| crystal | space group | system | method | remark | result |
|---|---|---|---|---|---|
| Cl on O's site in amorphous In-Zn oxide (In:Zn = 1:1) | - | mean over sites | DD-PBE0 | a learned potential made the glass; not checked against measurements; the sites that gave a value needn't be typical; some of the neutral vacancies are shallow in r2SCAN, and may ionise in a larger cell | Fermi level, counted upwards from the conduction band minimum, at which the ion takes two electrons and parts into a neutral O vacancy and a distant ion (charge +1) 0.46 eV |
| amorphous In-Ga-O with In:Ga = 2:1 | - | O atom (of a hydroxyl; neighbours In at 2.20 Å (which has 6 O), In at 2.20 Å (7 O), In at 2.48 Å (6 O); H at 0.989 Å; 0.99 Å from the defect) at interstitial H (charge +1; as a hydroxyl; nearest metals In at 2.5 Å, In at 2.6 Å, Ga at 2.6 Å, In at 3.0 Å and In at 3.3 Å), 1 eV broadening, energy scale calibrated to ZnO's measured peak | LAK with a full core hole on r²SCAN geometries | such values missed their lab check; a learned potential made the glass | O K-edge absorption onset at a cross section of 0.25 Mb 533.48 eV; E_centroid (O K-edge XAS, 528–548 eV) 539.23 eV; oxygen K-edge absorption peak energy (1st of 3 peaks) 535.1 eV; O K-edge XAS peak position (peak 2 of 3) 536.7 eV; energy position of peak 3 of 3 in the O K-edge absorption spectrum 538.5 eV |
| gaseous Ga(SMe)3 | - | name: tris(methanethiolato)gallium | binary-encounter-Bethe (BEB) theory on G0W0 levels//ωB97X-D3(BJ) | this method missed its lab check | peak total electron-impact ionisation cross-section 24.5 Å² |
| a 4-atom Re cluster on bare GaAs(110) | - | unreacted with the surface | r²SCAN+rVV10 | this method missed its lab check; may include a change of the surface itself; an atom lies within the surface; rests on an intact structure that is metastable against reacting with the surface; the flat form isn't level | E_upright/heaped − E_flat 1.02 eV |
| a single Ni adatom on Rh(111) under 3% of biaxial compression | - | - | r²SCAN+rVV10 | not checked against measurements; functionals disagree on its spin; the slab's magnetism may be an artefact | lowest-barrier direction's hop activation energy 0.183 eV |
| amorphous InGaZnO4 | - | O atom (bonded to 4 In; 2.67 Å from the defect) at an O vacancy with one H 2.7 Å away (charge -1; as H on metal; the missing O was bonded to 1 In and 2 Zn; the metals nearest to the vacant site are Zn at 1.2 Å, Zn at 1.8 Å, In at 2.3 Å, Ga at 2.9 Å and Ga at 2.9 Å) | LAK on r²SCAN geometries | such values missed their lab check; a learned potential made the glass; metals trap two of the electrons, and in HSE06 such forms are almost never as stable as charge +1; the sign means little, as η is near 1 | ¹⁷O NMR quadrupolar coupling parameter C_Q -2.52 MHz |
| pristine monoclinic HfO2(001) | - | intact adsorbed SiMe2(NMe2)2, coverage 0.95 per nm² | r²SCAN on r²SCAN+rVV10 geometries | the surface is metastable, as it has a lower form; a bond of the surface opens | adsorption-induced vacuum level shift ΔE_vac (relative to the surface without adsorbate) -1.12 eV |
| the 180° domain wall on (010) in polar orthorhombic (Pca21) Hf0.875Zr0.125O2 | - | with the tetragonal pattern reversed and the polar layers in register, which is locally Pbca, one random arrangement of 168 sites | PBEsol on r²SCAN+rVV10 geometries | not checked against measurements | domain-wall energy -31 mJ/m²; mean DW motion barrier, flat wall, one step, O kept in its cation tetrahedron 577 mJ/m² |
| Hf0.5Zr0.5O2:(Sc,Cl) in the polar Pca2₁ phase, 6.25% cation-site Sc and 3.12% anion-site Cl | - | stress-free, one quasi-random Hf15Zr15Sc2O62Cl2 cell | HSE06 | not checked against measurements | ε_∞ (mean) 4.57 |
| hexagonal La2O3 | P-3m1 | F on O's site next to Sr on La's site, in its lowest form at each charge | r2SCAN | not checked against measurements | algebraically smallest eigenvalue of P_ij, the elastic dipole tensor, in the 0 charge state (positive if the crystal expands) 0.8 eV; intermediate eigenvalue of the elastic dipole tensor in charge state 0 (positive for lattice expansion) 3.6 eV; highest principal component of the elastic dipole tensor, P_max (charge state 0, positive for expansion of the host) 4.2 eV |
| metal-insulator-metal stack of monoclinic (010) HfO2 with (001) TiN electrodes | - | Hf atom (bonded to 6 O at 2.00 to 2.36 Å and 1 N at 2.64 Å; 2.5 Å from the defect's centre; 2.8 Å into the monoclinic HfO2(010) from the electrode's outer plane) at an O vacancy (4.4 Å into the monoclinic HfO2(010) from the electrode's outer plane) in a stack | r2SCAN | one small model of the interface; the stack has a lower, rebuilt form | net atomic charge of Hf from Bader analysis of the ground state 2.60 e; number of electrons gained by the core-ionized atom in bands within ~1 eV of E_F 0.31 |
| amorphous In-Ga-O with In:Ga = 3:1 | - | O atom (bonded to 4 In at 2.15 to 2.44 Å), defect-free, quenched sample 8 | LAK on r²SCAN geometries | such values missed their lab check; a learned potential made the glass; the sign means little, as η is near 1 | ¹⁷O NMR quadrupolar coupling parameter C_Q 2.43 MHz |
| a parallel bilayer of GaSe-type InS on ZrSe2 in AbC AbbA stacking | - | sites lettered from the bottom, anions in capitals, strained to a common lattice | optB86b-vdW | not checked against measurements | electrostatic potential jump from the vacuum below to the vacuum above -19.5 mV; wavenumber of the rigid-layer shear mode 16.7 cm^-1; interlayer breathing mode of rigid layers 29.4 cm^-1 |
| Cl-terminated Si0.5Ge0.5(100)-(2×1) (one Cl per dimer atom) | - | C atom (bonded to H, N and C; one of 2 alike) of intact adsorbed pyridine, coverage 0.82 per nm² | r²SCAN ΔSCF on r²SCAN+rVV10 geometries | not checked against measurements; one random arrangement of the alloy; a bond of the surface opens | initial-state part of the C 1s shift (relative to C bonded to H, N and C in gaseous pyridine) 2.71 eV |
| isolated Ti_ad on Ir(111) (biaxial tension, ε = 3%) | - | - | RPBE | not checked against measurements | lowest-barrier direction's hop activation energy 0.420 eV |
| (10-10) face of AlN whose topmost Al atoms each carry one OH and whose topmost N atoms each carry one H | - | band of the O-H stretch of hydrogen-bonded OH bonded to Al and Hf (one mode per cell) at the reacting site after the step O-H* + Hf(NMe2)4 → O-Hf(NMe2)3* + HNMe2, 0.9 nm² cell | r²SCAN+rVV10 | noisy force constants; the product may have lower forms; rough for a hydrogen-bonded group | anharmonic frequency (Morse estimate) 3309 cm^-1 |